First-principles data

We ran r²SCAN+SOC on a neutral Te vacancy (next to 1 Cd and 3 Zn) in CdZn4Te5 [I-4] (30-atom cell, from the pure elements) (remark: doubtful: it includes the strain energy of another functional's geometry) and found that its defect formation energy is 3.05 eV. When Lu-site Te (TeLu) in M'-LuTaO4 [P2/c] (sublattice concentration 1/4) is calculated with r2SCAN, the net spin moment of the cell is 1 μB and the largest spin moment on one atom is 0.384 μB. We ran LDA on Nb-site Zn (ZnNb) (12-fold site) in Nb5 Te4 [I4/m] (sublattice concentration 1/25) and found that its density of states within about 0.4 eV of the Fermi level is 0.509 states/eV per atom. When a neutral missing O atom (VO) (next to 2 Ir and 1 Ti) in Ir1 O4 Ti1 [Pmn21] (simulation box of 48 atoms) is calculated with r2SCAN, the mean outward shift of the defect site's first shell of neighbours is -0.002 Å and the largest shift of a host atom is 0.188 Å. We ran PBEsol on Hg1 S2 Zn1(010) surface [Cm] (5.9-Å-thick slab) and found that its electron affinity is 4.30 eV. When Al1 Pd2 Pt1 [I4/mcm] is calculated with LDA, the density of states within about 0.2 eV of the Fermi level is 0.567 states/eV per atom. When Hf1 N2 Ta1 [P-3m1] is calculated with HSE06, the computed band gap is 0.00 eV. We ran r2SCAN on Mn1 Ni2 Zn1 [Fm-3m] and found that its volume is 11.9 Å³/atom.